First-principles data

amorphous indium-zinc oxide (1:2 In:Zn), O atom (bonded to 4 Zn; 3.76 Å from the defect) at an O vacancy holding two H (charge 0; as two H on metals; the missing O was bonded to 1 In and 3 Zn; nearest metals Zn at 1.8 Å, In at 1.8 Å, Zn at 2.2 Å, Zn at 2.7 Å and In at 3.2 Å) | HSE06 on r²SCAN geometries (remark: such values missed their lab check; a learned potential made the glass) | quadrupole coupling C_Q of ¹⁷O: 1.74 MHz
amorphous indium-gallium oxide (1:1 In:Ga), O atom (bonded to 2 In and 1 Ga; 3.19 Å from the defect) at interstitial H (charge -1; as H on metal; nearest metals Ga at 1.7 Å, In at 1.8 Å, Ga at 2.7 Å, In at 3.1 Å and Ga at 3.3 Å) | HSE06 on r²SCAN geometries (remark: such values missed their lab check; a learned potential made the glass; usually not the lowest form at this charge; includes a lasting rearrangement of the glass) | quadrupole coupling C_Q of ¹⁷O: 5.21 MHz
amorphous In-Ga oxide (In:Ga = 1:2), O atom (bonded to 2 In and 2 Ga at 1.85 to 2.40 Å), defect-free, quenched sample 8 | LAK on r²SCAN geometries (remark: such values missed their lab check; a learned potential made the glass; the sign means little, as η is near 1) | quadrupole coupling C_Q of ¹⁷O: -4.05 MHz
amorphous indium-gallium oxide (1:5 In:Ga), O atom (bonded to 1 In and 2 Ga; 2.76 Å from the defect) at an O vacancy (charge +2; the missing O was bonded to 1 In and 2 Ga; nearest metals Ga at 2.1 Å, Ga at 2.4 Å, In at 2.5 Å, Ga at 3.6 Å and Ga at 3.6 Å) | r²SCAN (remark: such values missed their lab check; a learned potential made the glass; includes a lasting rearrangement of the glass) | quadrupole coupling C_Q of ¹⁷O: 5.38 MHz | field-gradient asymmetry η: 0.61